crystal, case, method, remark, "Al 2p3/2 BE (vs. E_vac of the adsorbate-free surface, one-point calibration to experiment) [eV]"
hydroxylated (0001)-oriented α-Al2O3 slab with 5.1 singly coordinated and 5.1 bridging OH groups per nm², "surface Al atom (bonded to 3 O, and to Cl of the adsorbate; 1.7 Å below the adsorbate-free surface's top heavy atom) beside reacted SiMe3Cl (split into C3H9Si (on O) and Cl (on Al)), adsorbate coverage of 0.73 per nm²", PBEsol ΔSCF on r2SCAN+rVV10 geometries, "its lab check passed, but had no case like this; its calibration, in a metal, may not carry over; other products may be lower", 79.81